α-MoTe<sub>2</sub>, Ir<sub>Mo</sub> center by DD-RSH-CAM (remark: a charge may not be stable; a further charge may be stable) → maximum stable charge state, q<sub>max</sub> 1 e